Calculated properties

amorphous SiO2 with a methylated surface, used as a model of SiOCH, having 2.8 Si-CH3 and 1.4 OH per square nanometer, reaction O-H* + CoCp(CO)2 → O-Co(CO)2* + CpH (CoCp(CO)2 = dicarbonyl(cyclopentadienyl)cobalt) at a full inhibitor layer of acetic acid (bound by AcOH + OH* → C2H3O2* + H2O; 0.7 per nm²), lateral cell area 1.45 nm², under 10 Pa of gas
functional: transition-state theory on rev-vdW-DF2//r2SCAN+rVV10
remark: not checked against measurements; one patch of a glass that a learned potential made; the slab may have a lower form; with estimated vibrations
log k (base 10, k in s⁻¹) for the surface reaction from the adsorbed state at 250 °C: -9.8

OH-terminated a-MoO3 (4.1 OH/nm²) as a model for molybdenum native oxide, H2O adsorbed on a full inhibitor layer of 3-hexyne (bound by hexyne + H* → C6H11*; 2.7 per nm²), lateral cell area 1.46 nm², under 10 Pa of gas
functional: transition-state theory on optB88-vdW//r2SCAN+rVV10
remark: r2SCAN+rVV10 missed its lab check on layers' densities and losses; one patch of a glass that a learned potential made
log10 of the fractional coverage of physisorbed or chemisorbed intact molecules in equilibrium with the gas at 250 °C, not counting reactions: -4.1

a-HfO2 (6.7 OH/nm²), reaction [C2H3O2]* + Hf(NO3)4 → NO3* + [C2H3O2]Hf(NO3)3* at a full inhibitor layer of acetic acid (bound by AcOH + OH* → C2H3O2* + H2O; 6.7 per nm²), less one molecule per cell,, lateral cell area 1.19 nm², under 10 Pa of gas
functional: transition-state theory on HSE06-D3(BJ)//r2SCAN+rVV10
remark: not checked against measurements; from a constrained structure, not a true saddle; one patch of a glass that a learned potential made; with estimated vibrations
log k (base 10, k in s⁻¹) for the surface reaction from the adsorbed state at 250 °C: -5.3

W native oxide, modeled as a-WO3 with 4.1 OH/nm², reaction O-[C5H13O2Si]* + HfCl4 → O-HfCl3* + [C5H13O2Si]Cl at a full inhibitor layer of trimethoxy(propyl)silane (bound by Si(nPr)(OMe)3 + H* → SiC5H13O2* + CH4O; 2.0 per nm²), less one molecule per cell,, lateral cell area 1.46 nm², under 10 Pa of gas
functional: transition-state theory on rev-vdW-DF2//r2SCAN+rVV10
remark: not checked against measurements; a higher saddle may lie on the way; an unconfirmed saddle; one patch of a glass that a learned potential made; with estimated vibrations
log k (base 10, k in s⁻¹) for the surface reaction from the adsorbed state at 250 °C: -11.0